According to PET-OMat-S (machine-learned potential), ε1-Cu3Ge (+1.5% biaxial strain in the (001) plane) has an E_strain of 2.699 meV atom⁻¹ and an average in-plane stress (tensile positive) of 2.246 GPa. According to MACE-MPA-0 (machine-learned potential), Hf3Rh6Zn2Ga [Immm] has a ΔE_f of -0.88 eV per atom. At the hybrid DFT (HSE06) level, Pb3SnS4 [No. 38] shows a calculated energy gap of 1.30 eV. At the SevenNet-l3i5 (machine-learned potential) level, Ti2Cr [No. 63] (-1.5% biaxial strain in the (001) plane) (remark: without LO-TO splitting) shows a highest phonon wavenumber at q = 0 (without LO–TO splitting) of 264 cm-1. At the rMGGAC level, GaBNAs [No. 187] shows an effective mass of electrons of 0.14 m_e. At the DFT (PBEsol) level, MnCuGa [P63/mmc] shows a bulk modulus of 136 GPa. According to DFT (PBEsol), ordered Mg0.5Cd0.5Se0.25S0.75 [No. 1] has an effective mass of electrons of 0.17 m_e. At the DFT (r2SCAN) level, V3Cu2 [I4/mmm] shows a volume per atom of 12.5 Å³ per atom. According to DFT (r2SCAN), Ca2PtAu [No. 123] has a ⟨v_F⟩ of 6.941 10⁵ m/s, an isotropically averaged Drude plasma energy of 5.770 eV, a Drude plasma frequency for light polarized in the basal plane of 5.824 eV, an unscreened plasma frequency along c of 5.659 eV, a direction-averaged ρλ of 13.14 10⁻¹⁶ Ω m² and a ρ_0λ within the basal plane of 12.56 10⁻¹⁶ Ω m². According to DFT (r2SCAN), Sc4TiVNi6 [No. 12] (on the lattice of Sc4TiVPd6) has a density of states N(E) averaged over approximately E_F ± 0.4 eV of 0.904 states/eV per atom. According to DFT-LDA, W2TiC2Si [No. 8] has a calculated energy gap of 0.00 eV. According to PET-OMAD-S (machine-learned potential), Zn2Hf2BiSb [Imma] has a ΔE_f of -0.25 eV per atom. According to DFT (PBEsol), Nb3Co2Ga3 [No. 189] has a lowest optical phonon frequency at Γ (imaginary shown as negative) of 125.9 cm-1. According to DFT (PBEsol), VWCN [No. 166] has a ΔE_f of -0.40 eV per atom. According to M11-L, MoRh2Zn [No. 139] has a density of states N(E) averaged over approximately E_F ± 0.2 eV of 0.556 states/eV per atom and a ⟨v_F⟩ of 3.009 10⁵ m/s. According to hybrid DFT (HSE06), MgPbP2 [No. 122] (on the lattice of MgGeP2) has a calculated energy gap of 1.45 eV. According to B3PW91, Ca3As2 [No. 164] has a calculated energy gap of 1.86 eV. According to MACE-MPA-0 (machine-learned potential), Li3AuSe2 [R-3c] has a volume per atom of 20.4 Å³ per atom. At the DFT (r2SCAN) level, SrSiNb2O8 [No. 12] (remark: doubtful) shows a harmonic average of the effective mass of holes over crystal directions of 1.616 m_e. According to hybrid DFT (HSE06), Ni3Zn [No. 221] has a volume per atom of 11.3 Å³ per atom. At the optB88-vdW level, SrAs2Se2S2 [No. 1] shows an effective mass of electrons of 0.30 m_e. According to DFT (PBEsol), Zr4IrGa [I422] has a ΔE_f of -0.56 eV per atom. According to DFT (PBEsol), CaRh2GaSi [No. 107] has a lowest optical phonon frequency at Γ (imaginary shown as negative) of 152.7 cm-1. According to hybrid DFT (HSE06), Pd4Si [No. 65] (remark: without LO-TO splitting) has a highest phonon wavenumber at q = 0 (without LO–TO splitting) of 361 cm-1. At the DFT (r2SCAN) level, LaTeO3F [No. 2] shows a ΔE_f of -2.63 eV per atom. At the SG4 level, V2MoRu [No. 225] shows a volume per atom of 13.5 Å³ per atom. According to DFT (PBEsol), Ag2ZrP2 [No. 164] has a ΔE_f of -0.47 eV per atom. According to DFT (PBEsol), V2Al [No. 63] has a Debye temperature from elastic constants of 492.1 K. At the DFT (PBEsol) level, Ge3C [No. 166] shows a volume per atom of 17.2 Å³ per atom. According to optB88-vdW, ZnGa2 [No. 225] (remark: doubtful) has a density of states N(E) averaged over approximately E_F ± 0.2 eV of 0.353 states/eV per atom and a ⟨v_F⟩ of 13.33 10⁵ m/s. At the SOGGA11 level, Cs2HgPbSe4 [No. 82] shows a calculated minimum direct band gap of 0.809 eV. At the DFT (r2SCAN) level, Ca3SnTe4 [No. 221] shows a ΔE_f of -1.49 eV per atom.